Task: estimate the r2SCAN+rVV10 shifted to the HSE06 gap result for In2ZrI6 (R-3).
Answer: linear absorption coefficient (direct transitions, 589 nm) 8.9 per μm